When MgMn2Se3 (space group Cmcm) is calculated with DFT-LDA, the max. atomic spin moment m_s is 4.030 μB.